{"compound": "ordered Ga₀.₅Sc₀.₅N", "space_group": "R3̄m, rhombohedral", "method": "DFT-LDA", "remark": "doubtful: it includes the strain energy of another functional's geometry", "energy difference ΔE with respect to the P3m1 ordered configuration [meV atom⁻¹]": 7.479}
{"compound": "FeCr2Se4", "space_group": "C2/m", "system": "+1.5% biaxial strain in the (010) plane", "method": "DFT (PBEsol)", "density of states within about 0.2 eV of the Fermi energy [states/eV per atom]": 0.928}
{"compound": "W₃MoGeSi₇", "space_group": "Imm2, orthorhombic", "system": "+2.4% biaxial strain in the (001) plane", "method": "DFT (PBEsol)", "remark": "doubtful", "E(ε) − E(0) [meV atom⁻¹]": 23.40}
{"compound": "α-BeI₂", "system": "+1.6% uniaxial strain along [001], other dimensions held", "method": "r2SCAN meta-GGA", "remark": "doubtful: a control may not isolate what it is meant to, or may not be quite as described", "theoretical minimum direct band gap [eV]": 4.472}
{"compound": "Sr2ZrRuO6", "space_group": "I4/m", "system": "+1.5% biaxial strain in the (001) plane", "method": "r2SCAN meta-GGA", "lattice strain perpendicular to the (001) planes [%]": -0.878}
{"compound": "ordered Zn₀.₂₅Cd₀.₇₅O", "space_group": "P4̄3m, cubic", "system": "+0.75% uniaxial strain along [001]", "method": "r2SCAN meta-GGA", "E(ε) − E(0) [meV atom⁻¹]": 0.060, "uniaxial normal stress (compression negative) [GPa]": 0.184}
{"compound": "ZrNbN₂", "space_group": "P6̄m2, hexagonal", "system": "-1% biaxial strain in the (0001) plane", "method": "MACE-MPA-0 (machine-learned potential)", "remark": "without LO-TO splitting", "maximum zone-center phonon frequency (no LO-TO splitting) [cm⁻¹]": 615}
{"compound": "CuAu-ordered Ga₀.₅Al₀.₅N", "system": "-1.5% biaxial strain in the (110) plane", "method": "DFT (PBE)", "total (electronic + ionic) dielectric constant": 9.4}
{"compound": "CdMgSn₂O₆", "space_group": "R3, rhombohedral", "system": "-1.2% biaxial strain in the (11-20) plane", "method": "HSE06 hybrid DFT", "theoretical minimum direct band gap [eV]": 3.299}
{"compound": "BaMnPbBi", "space_group": "Imm2, orthorhombic", "system": "+2.4% uniaxial strain along [001]", "method": "DFT (PBE)", "distance from Ba to its farthest first-shell neighbor [Å]": 4.125, "average transverse strain [%]": -0.788}
{"compound": "Hf₂Zr₅CN₆", "space_group": "Cm, monoclinic", "system": "+2.4% biaxial strain in the (001) plane, other dimensions held", "method": "DFT (PBEsol)", "mean nearest-neighbour (NN) spacing [Å]": 2.281, "d_min(Zr–first shell) [Å]": 2.289, "distance from Zr to its farthest first-shell neighbor [Å]": 2.382}
{"compound": "AuInO₂", "space_group": "P4mm, tetragonal", "method": "PBE+D3(BJ)", "unit cell dimension a [Å]": 3.980, "c [Å]": 3.553, "crystal density [g cm⁻³]": 10.14, "mean nearest-neighbour (NN) spacing [Å]": 2.213}